{"compound": "antiparallel bilayer of ZrSe2 with its upper layer shifted 1/6 of the cell's long diagonal from AbC CbA stacking", "system": "under a vertical pressure of 1 GPa, sites lettered from the bottom, anions in capitals, AbC AcB is at 1/3", "method": "r2SCAN+rVV10", "remark": "not checked against measurements", "energy (enthalpy) relative to AbC AcB stacking [meV per unit cell]": 62.79, "interlayer spacing between the facing atomic planes [Å]": 3.292, "electrostatic potential step (vacuum above minus below) [mV]": 18.6}
{"compound": "antiparallel bilayer HfSe2 with eclipsed interfacial anions (AbC CbA stacking)", "system": "layers pressed together at 2 GPa, registry given from bottom to top, anions as capital letters", "method": "rev-vdW-DF2", "remark": "not checked against measurements; sensitive to the choice of valence shells", "energy (enthalpy) relative to AbC AcB stacking [meV per unit cell]": 140.93, "interlayer spacing between the facing atomic planes [Å]": 3.367}
{"compound": "antiparallel bilayer HfS2 with eclipsed interfacial anions (AbC CbA stacking)", "system": "layers pressed together at 2 GPa, registry given from bottom to top, anions as capital letters", "method": "r2SCAN+rVV10", "remark": "not checked against measurements", "energy (enthalpy) relative to AbC AcB stacking [meV per unit cell]": 127.49, "interlayer spacing between the facing atomic planes [Å]": 3.311}
{"compound": "an antiparallel bilayer of SnS2 with its upper layer shifted 1/6 of the cell's long diagonal from AbC CbA stacking", "system": "under a vertical pressure of 8 GPa, sites lettered from the bottom, anions in capitals, AbC AcB is at 1/3", "method": "r2SCAN+rVV10", "remark": "not checked against measurements", "energy (enthalpy) relative to AbC AcB stacking [meV per unit cell]": 269.04, "interlayer spacing between the facing atomic planes [Å]": 2.775, "electrostatic potential step (vacuum above minus below) [mV]": 28.4}